Q: What does r2SCAN+rVV10 give for a zero-bias MIM junction of FE HfO$_{2}$(001) (Pca2_1) with W(110) on both sides (8 cation planes thick, bcc W strained to fit the film, abrupt single-domain model, polarization counted from cubic fluorite, polarized from bottom to top, with one O moved from the film's outermost layer into the electrode at the top interface, one per 79 Å², neutral cell) (remark: not checked against measurements)?
A: The defect-to-bottom-electrode electron transfer (Bader, electrode atoms only) is -0.03, the ΔN$_{e}$ (Bader, defect to top electrode's own atoms) is -0.40, the Bader charge of the displaced O is -1.18 e and the penetration depth of the moved O into the electrode, measured from its first metal plane is 1.18 Å.